Calculated properties

Crystal  Symmetry  System  Method  Remark  Change in the relaxed work of separation per Te atom (its segregation energy from the crystal to the new surface, negative if it embrittles) [eV]  Relative change in the relaxed work of separation (from the pure crystal's) [%]  Relaxed work of separation (both faces together) [J/m²]
Si  Fd-3m  cleavage through a sheet of Te on Si sites in the (111) plane, 1.95 Te per nm² or 1 per 4 primitive cells of the plane, neutral cell, cut between atomic planes 2.36 Å apart  r2SCAN+rVV10 on r2SCAN geometries  not checked against measurements; may depend on the slab's thickness; less certain, as the guest may lift the face's reconstruction  -2.92  -27.7  2.39